Simulation summary

crystal; case; functional; remark; isotropic ⁹³Nb hyperfine coupling a [MHz]
monoclinic HfO2; C atom occupying an O lattice site paired with a Nb atom occupying a Hf lattice site (C_{O}–Nb_{Hf}), charge -2, spin 1/2, on the O site with 4 Hf at a mean 2.20 Å, about C1 symmetry, nucleus: Nb with 1 C at 1.99 Å and 6 O at 2.10 to 2.36 Å, part of the defect and with the most spin; r²SCAN on HSE06 geometries; "transition-metal guests' couplings missed their lab check; much of the isotropic part may be the PAW potential's error; the PAW potential put a test molecule's isotropic part far off; the orbital term is left out, and may be large; in a test radical the isotropic part was over 25% off the all-electron value"; -331